1. methylated amorphous SiO2 (a model of SiOCH), with 2.8 Si-CH3 and 1.4 OH per nm², carrying the product of C-H* + RuO4 → C-(RuO4·H)*, reaction RuO2(OH)(μ-O)* + H2 → RuHO(OH)2(μ-O)*, 1.45 nm² cell: r2SCAN+rVV10 (remark: one patch of a glass that a learned potential made; the slab may have a lower form) d(H–O) of the new bond in the product 0.97 Å, d(Ru–H) of the new bond in the product 1.59 Å